First-principles data

r2SCAN+rVV10 run on slab model of the orthorhombic Pca21 Hf0.5Zr0.5O2 (110) surface (free-standing, 8 cation layers), polar axis c, Hf and Zr in alternate planes, with 3 NH3 taken up on each face per 37 Å² cell (remark: not checked against measurements) finished: surface energy (mean of both faces, relative to the crystal and free NH3 at 0 K) = 0.32 J/m^2, total energy referenced to the bulk monoclinic (P21/c) crystal and isolated NH3 molecules at T = 0 K = 130.2 meV per cation, parent-crystal ΔE vs. bulk monoclinic (P21/c) = 39.3 meV per cation, E_ads per NH3 on the clean slab (negative if exothermic) = -1.261 eV
r2SCAN+rVV10 run on free-standing (010) slab of antipolar orthorhombic (Pbca) HfO2 with 6 cation layers, indexed on a 10.0 × 5.2 × 5.0 Å cell, at +3% biaxial strain, bare (remark: not checked against measurements) finished: surface energy (mean of both faces, relative to the equally strained crystal) = 1.87 J/m^2, energy difference ΔE relative to the undeformed monoclinic (P21/c) bulk crystal = 623.6 meV per cation, E_rel of the parent bulk at equal strain (ref. unstrained bulk m-phase, P21/c) = 104.7 meV per cation, absolute value of the vacuum-level discontinuity across the film = 0.00 eV
one-shot HSE06 on r2SCAN+rVV10 orbitals and geometries run on slab model of the orthorhombic Pca21 ZrO2 (011) surface (free-standing, 8 cation layers), polar axis c, with 1 × (O replaced by N on the positive face and H⁺ added on the negative face) per 38 Å² cell (remark: not checked against measurements) finished: surface energy (mean of both faces, relative to the crystal and free NH3 and H2O at 0 K) = 1.68 J/m^2, E_rel w.r.t. bulk monoclinic P21/c, NH3(g) and H2O(g) at 0 K = 557.3 meV per cation, parent-crystal ΔE vs. bulk monoclinic (P21/c) = 62.4 meV per cation